Compound & Space group & Method & m$_h$* (ab plane) [m_0] & Hole mass parallel to the c-axis [m_0] \\
\hline
CmVO4 & I41/amd & DFT-r2SCAN & 20 & 5.2 \\